{"formula": "Ga3Bi3TeSe5", "sg": "Cm", "xc": "GGA-PBEsol", "transverse speed of sound in a polycrystal [km/s]": 2.037, "elastic Debye temperature [K]": 226.9}